Computed values

Q: What does DFT (r2SCAN) give for Mn4ZnC2P [P-6m2]?
A: The reflectance at 450 nm is 48 %, the reflectance at 550 nm is 53 %, the reflectance at 633 nm is 56 % and the reflectance at 650 nm is 56 %.

Task: estimate the DFT (r2SCAN) result for LiEuO2 [Pnma, No. 62].
Answer: b-axis electron effective mass 4.5 m0, electron effective mass me* along the a direction 7.1 m0 and effective mass of electrons along the crystallographic c axis 8.8 m0

Q: What does DFT (r2SCAN) give for Cs3Rh2H9 [P6_3/mmc, No. 194]?
A: The calculated band-gap energy is 2.46 eV.

Task: estimate the DFT (r2SCAN) result for LaVSe3 [Pnma, No. 62].
Answer: V–Se nearest-neighbor distance 2.42 Å and La–Se nearest-neighbor distance 3.10 Å